Calculated properties

gaseous RhCp(py)⁻ (doublet, rearranged, anion of: (cyclopentadienyl)(pyridine)rhodium) was studied in ωB97X-D3(BJ), where its Hirshfeld partial charge on rhodium equals 0.23 e and its net Hirshfeld spin population at the Rh site equals 0.78.

A C atom (bonded to 2 H and C, and to Ni of the surface; one of 2 alike) of intact adsorbed C2H4 on clean NiAl(110) slab (coverage 1.08 per nm²) was studied in PBEsol ΔSCF on r2SCAN+rVV10 geometries (remark: its lab check passed, but had no case like this), where its Fermi-referenced C 1s XPS binding energy calibrated to a single measured peak equals 284.06 eV.

Within r2SCAN+rVV10//rev-vdW-DF2, Si$_{3}$H$_{8}$(ads) → SiH$_{3}$SiH$_{2}$(ads) + SiH$_{3}$(ads) on Mo$_{5}$Si$_{3}$(110) with Si termination (remark: the same calculation in rev-vdW-DF2 missed its lab check; it probably has a faster way to split; only an estimate, as no saddle converged; a reactant or product has no intact minimum) is found to have an E$_{a}$,app (from the gas-phase reactant) of -1.08 eV.

The O-vacancy pair (ON–VN) in beta-Si$_{3}$N$_{4}$ (in its lowest form at each charge) was studied in DFT-r2SCAN (remark: not checked against measurements), where its trace of the relaxation volume tensor for q = -1, E$_{F}$ at the VBM equals 0.4 Å^3 and its relaxation volume at charge -1, Fermi level at the bottom of the conduction band equals -1.9 Å^3.

Within DFT-r2SCAN, oxygen interstitial defect in amorphous In-Ga-Zn oxide of metal composition In:Ga:Zn = 2:3:1 (at a site where it rests at charge 0 as a peroxide ion, with O bonded to In at 2.13 Å, In at 2.19 Å, and O bonded to Ga at 2.00 Å, Zn at 2.01 Å) (remark: a learned potential made the glass; not checked against measurements, and a related check on crystals missed; a single hole may be bound too weakly; one site in one model) is found to have an effective correlation energy U of -0.96 eV.

Within r2SCAN ΔSCF, the nearest metal to an H on metal at an O vacancy holding one H (charge -1; with two electrons trapped on metals) in amorphous phase of In-Ga-Zn-O with 1:3:2 cation stoichiometry (remark: not checked against measurements; a learned potential made the glass; some sites may ionize in a larger cell; some sites include a lasting rearrangement of the glass; most sites are probably less stable than at charge +1) is found to have a site-to-site variation (1σ) in the Ga 2p core-level shift across the 10 sites where the atom in question is Ga of 0.21 eV.

Sc-doped wurtzite AlN with Sc on 8.33% of cation sites (stress-free, one quasi-random Al44Sc4N48 cell, single domain) was studied in DFT (LDA), where its stress-form piezoelectric constant (e33) equals 1.90 C m⁻², its stress-form piezoelectric constant (e31) equals -0.71 C m⁻², its stress-form piezoelectric constant (e15) equals -0.34 C m⁻² and its e$_{31}$,eff of a substrate-clamped thin film equals -1.45 C m⁻².

the gas-phase protolysis MnCp2 + N2H4 → Mn(NH2NH)Cp + CpH was studied in ωB97X-D3(BJ), where its length of the newly formed Mn–N bond in the first product equals 1.90 angstrom, its Mayer bond order (MBO) of the newly formed Mn–N bond in the first product equals 0.95, its Hirshfeld stockholder charge on the first product's manganese atom equals 0.40 e, its distance between the newly bonded H and C atoms in the second product equals 1.11 angstrom and its BO_Mayer(H–C) of the new bond in product 2 equals 0.92.

one Cr atom on free-standing graphene with a single C vacancy under 4% biaxial tensile strain (where it lands, in a periodic sheet of 71 atoms) was studied in r2SCAN+rVV10, where its Φ (atom side) equals 4.22 eV.

yttrium-doped GaN, hexagonal BN-like polymorph with planarity enforced, 8.33% cation-site doping (stress-free, one quasi-random Ga44Y4N48 cell) was studied in r2SCAN+rVV10 (remark: the same calculation in HSE06 missed its lab check), where its theoretical VBM–CBM gap (counting any defect levels) equals 1.8 eV.

Within DFT-HSE06, an interstitial Ni atom ($\mathrm{Ni_{i}}$) in 4H-SiC (in its lowest form at each charge) (remark: not checked against measurements) is found to have a formation enthalpy change ΔH$_{f}$ of the defect (q = +1, E$_{F}$ = E$_{VBM}$) at -1.5% hydrostatic volumetric strain of 209 meV, a formation enthalpy change ΔH$_{f}$ of the defect (q = +1, E$_{F}$ = E$_{VBM}$) at +1.5% hydrostatic volumetric strain of -201 meV, a strain-induced shift in formation energy under -2% in-plane biaxial strain on (001), q = +1, E$_{F}$ = E$_{VBM}$ of 590 meV, a strain-induced shift in formation energy under +2% in-plane biaxial strain on (001), q = +1, E$_{F}$ = E$_{VBM}$ of -392 meV, a strain-induced shift in formation energy for the lowest-energy defect orientation, uniaxial stress along [100], -1% strain, q = +1, E$_{F}$ = E$_{VBM}$ of 155 meV and a strain-induced shift in formation energy for the lowest-energy defect orientation, uniaxial stress along [100], +1% strain, q = +1, E$_{F}$ = E$_{VBM}$ of -67 meV.

Within RPBE//rev-vdW-DF2, SiBrI* → SiI* + Br* on the Si-terminated (10$\bar{1}$1) surface of hexagonal MoSi$_{2}$ (remark: not checked against measurements; the surface itself rearranges) is found to have a reaction energy for separately adsorbed reactants and products of -0.51 eV.

Within HSE06 on r2SCAN geometries, a Zn atom (neighbours O at 1.92, 1.92 and 2.00 Å; nearest metal Ga at 2.88 Å; 2.09 Å from the defect) at an O vacancy (charge +1; the missing O was bonded to 1 In and 2 Zn; nearest metals In at 2.0 Å, Zn at 2.1 Å, Zn at 2.2 Å, In at 3.3 Å and Ga at 3.5 Å) in amorphous phase of In-Ga-Zn-O with 3:1:2 cation stoichiometry (remark: not checked against measurements; a learned potential made the glass; the isotropic part lacks core polarization; this form is never the stable one in HSE06) is found to have a Fermi contact term a$_{iso}$ for ⁶⁷Zn of 64.2 MHz, a principal ⁶⁷Zn hyperfine coupling constant of smallest magnitude of 58.7 MHz, a ⁶⁷Zn hyperfine tensor eigenvalue of second-largest magnitude of 59.8 MHz and a principal ⁶⁷Zn hyperfine coupling constant of largest magnitude of 74.1 MHz.

Within HSE06 ΔSCF on r2SCAN geometries, a Ga atom (neighbours O at 1.85, 1.93, 1.93, 1.96 and 2.09 Å; nearest metal Zn at 3.04 Å; 2.68 Å from the defect) at interstitial H (charge +1; as a hydroxyl; nearest metals In at 2.5 Å, Ga at 2.6 Å, Ga at 2.7 Å, Zn at 2.7 Å and In at 3.0 Å) in InGaZnO$_{4}$ in the amorphous phase (remark: not checked against measurements; a learned potential made the glass; without the cell's charged background, about 0.2 eV higher per unit of positive charge) is found to have a Ga 2p core-level binding energy shift relative to the Ga average in the defect-free film of -0.13 eV.

A Zn atom (bonded to 4 O; 3.59 Å from the defect) at an O vacancy holding one H (charge +1; as H on metal; the missing O was bonded to 3 Ga; nearest metals Ga at 1.9 Å, Ga at 2.3 Å, Ga at 2.3 Å, Zn at 2.5 Å and Ga at 3.4 Å) in amorphous phase of In-Ga-Zn-O with 1:2:1 cation stoichiometry was studied in LAK on r2SCAN geometries (remark: such values missed their lab check; a learned potential made the glass), where its ⁶⁷Zn NMR quadrupolar coupling parameter C_Q equals 33.6 MHz.

An O atom (in C7H6O; bonded to C, and to Si of the surface) of reacted benzaldehyde (turned into C8H9O (with CH3 from the slab, on Si)) on amorphous SiO2 with 4.1 Si-CH3 per nm² (coverage 0.69 per nm²) was studied in HSE06 ΔSCF on r2SCAN+rVV10 geometries (remark: its lab check passed, but had no case like this; one small patch, and a learned potential made the glass; other products may be lower), where its O 1s BE (vs. E$_{vac}$ of the adsorbate-free surface, one-point calibration to experiment) equals 536.79 eV and its O 1s binding energy shift relative to the substrate peak equals -0.49 eV.

Within r2SCAN-D4/SMD//B3LYP-D4 with no outer waters, the aqueous conversion of [Zn(NH3)2(OH)(H2O)2]⁺ (trigonal bipyramidal, singlet) to [Zn(NH3)2(OH)(H2O)]⁺ (tetrahedral, singlet) (balanced by liquid water) (remark: not checked against measurements) is found to have a standard Gibbs free energy change at 25 °C of -4.5 kJ/mol.

Within ωB97X-D3(BJ), gaseous WCl3Br⁻ (quartet, anion of: bromotrichlorotungsten) is found to have a zero point energy (ZPE) of 0.101 eV, a harmonic frequency of the softest vibrational mode of 20 1/cm and a max. harmonic vib. freq. of 353 1/cm.

Within DFT-r2SCAN, Mo_Ru at the (0001) I1 stacking fault in hexagonal Ru [P6$_{3}$/mmc, no. 194] is found to have a molybdenum Bader net charge at the nearest site to the fault plane of 0.82 e, a d$_{min}$(Mo–X) at the site nearest the fault plane, X = any neighboring atom of 2.681 angstrom, a Bader charge of Mo far from the fault of 0.85 e, a shortest interatomic distance to Mo at a site far from the fault of 2.645 angstrom and a relaxation volume far from the fault of 2.0 Å^3.

Within optB88-vdW//rev-vdW-DF2, Co(CO)(NO) on Al/Co-terminated CoAl(110) (remark: the same calculation in rev-vdW-DF2 missed its lab check) is found to have a formation energy with Co(s), CH$_{4}$(g), H$_{2}$O(g), NH$_{3}$(g) and H$_{2}$(g) as reference species of 2.92 eV.

Within HSE06 (partly with r2SCAN force constants) + T-matrix and Boltzmann transport, a vacancy on the In sublattice of zinc-blende InAs (charge -3, no free-carrier scattering, 1e20 defects/cm³) (remark: the same calculation in r2SCAN missed its lab check on dopants that give free carriers; the defect's scattering is probably a little low; from a small supercell, whose images affect the defect strongly; a lower structure may have been missed; this charge state may not be the stable one) is found to have a lattice thermal conductivity reduction at 300 K of 66 % and a 300 K thermal resistivity rise due to defects of 70 m K/kW.

Within r2SCAN+rVV10, an unsupported 8-cation-layer (010) slab cleaved from ferroelectric o-Hf$_{0.5}$Zr$_{0.5}$O$_{2}$ (Pca21) (polar axis c, Hf and Zr in alternate planes, in-plane lattice relaxed, with areas as cut, bare) (remark: not checked against measurements; the k-mesh can miss a band edge) is found to have an average ionization potential of the two surfaces of 7.44 eV, a χ (mean of both faces) of 3.26 eV and a theoretical VBM–CBM gap (counting any surface states) of 4.2 eV.

Within r2SCAN-D4/SMD//B3LYP-D4 with no outer waters and a literature proton hydration energy, the aqueous half-reaction [CeF3(H2O)5]⁺ + e⁻ ⇌ [CeF3(H2O)3] + 2 H2O (remark: the same calculation in ωB97M-V/SMD missed its lab check; the method's mean absolute error on like measurements is 0.26 V; Ce's f orbital was held fixed, which can move it by several kJ/mol) is found to have a standard electrode potential relative to the standard hydrogen electrode (SHE) of 0.09 V.

An interstitial Co atom ($\mathrm{Co_{i}}$) in c-Si was studied in r2SCAN with HSE06 band edges (remark: a lower state may be missing; a charge may not be stable), where its lowest stable net charge equals -1 e.

the gas-phase dissociative electron attachment e⁻ + InCl2(NMe3) → InCl(NMe3) + Cl⁻ was studied in ωB97M-V//ωB97X-D3(BJ) (remark: not checked against measurements), where its minimum energy thermochemically required for the reaction at 0 K equals -1.15 eV.

substitutional W at the Co site 1.9 Å below the Co/Si-terminated CoSi$_{2}$(110) surface was studied in rev-vdW-DF2 (remark: this method missed its lab check on pure metals), where its energy to replace one cobalt atom with tungsten, using solid tungsten and ferromagnetic solid cobalt as reservoirs equals 2.57 eV.

polar orthorhombic (Pca21) HfO$_{2}$ with Ti on 12.5% of the cation sites (stress-free, one quasi-random Hf28Ti4O64 cell, single domain, axis 1 the long one and 3 along the polarization as counted from fluorite) was studied in DFT (LDA) (remark: not checked against measurements), where its C$_{11}$ equals 402 GPa, its C$_{22}$ equals 412 GPa, its C$_{33}$ equals 396 GPa, its C$_{23}$ equals 135 GPa, its C$_{13}$ equals 119 GPa and its C$_{12}$ equals 158 GPa.

Within r2SCAN+rVV10, one Ag atom on free-standing graphene with a single C vacancy under 2% biaxial tensile strain (where it lands) is found to have a q$_{Bader}$(Ag) of 0.49 e, an atomic moment of silver by Hirshfeld analysis of 0.15 Bohr magnetons, a spin moment of the whole cell (N↑ − N↓) of 1 Bohr magnetons and a nearest-neighbour Ag–C distance of 2.13 angstrom.

the 4-cation-layer free-standing (111) slab of cubic P$\bar{4}$3m HfO$_{2}$ (bare, held to its symmetry) was studied in r2SCAN+rVV10 (remark: not checked against measurements; keeps its phase only while its symmetry is held), where its interlayer spacing between cation layers 1 and 2 (numbered from the surface with the higher vacuum level) equals 2.871 angstrom, its interlayer spacing between cation layers 2 and 3 (numbered from the surface with the higher vacuum level) equals 2.926 angstrom and its interlayer spacing between cation layers 3 and 4 (numbered from the surface with the higher vacuum level) equals 2.869 angstrom.

[AgCl(H$_{2}$O)$_{2}$] (solvent: water) (distorted T-shaped, singlet) was studied in B3LYP-D4/C-PCM with no outer waters, where its interatomic distance between bonded silver and chlorine atoms equals 2.389 angstrom, its shortest silver–water bond length equals 2.267 angstrom and its d$_{max}$(Ag–OH2) equals 2.629 angstrom.

An H atom (neighbours Zn at 1.66 Å (which has 3 O), Zn at 1.70 Å (3 O); nearest O at 2.62 and 2.67 Å) at an O vacancy holding one H (charge 0; as H on metal; the missing O was bonded to 4 Zn; nearest metals Zn at 1.7 Å, Zn at 2.0 Å, Zn at 2.3 Å, Zn at 2.7 Å and Zn at 3.2 Å) in amorphous gallium zinc oxide with an atomic Ga:Zn ratio of 1:2 was studied in LAK on r2SCAN geometries (remark: a learned potential made the glass; it may ionize in a larger cell; this form is never the stable one in HSE06), where its s-projected atomic spin population (PAW sphere) equals 0.001 electrons.

Within ωB97M-V//ωB97X-D3(BJ), gaseous Si(SiMe3)Cl2 (name: dichloro(trimethylsilyl)silicon) is found to have an IP_ad of 6.62 eV.